crystal & case & functional & remark & result \\
\hline
c-silicon & oxygen–fluorine complex (O$_{i}$–F$_{i}$), charge +1, C1 but nearly Cs symmetry, local vibrational mode: the highest of 3, an asymmetric Si-O-Si stretch & HSE06 at r²SCAN's lattice & - & harmonic wavenumber (64-site cell, one k-point) 1040 cm-1 \\
amorphous InGaZnO4 of low density (5.53 g/cm³) & O atom (bonded to 2 In and 2 Zn; 3.65 Å from the defect) at an O vacancy holding two H (charge 0; as two H on metals; the missing O was bonded to 3 In and 1 Ga; nearest metals Ga at 1.9 Å, In at 2.3 Å, In at 2.4 Å, In at 2.8 Å and In at 3.6 Å) & r2SCAN meta-GGA & such values missed their lab check; a learned potential made the glass; includes a lasting rearrangement of the glass & quadrupole coupling C_Q of ¹⁷O -1.93 MHz; field-gradient asymmetry η 0.29 \\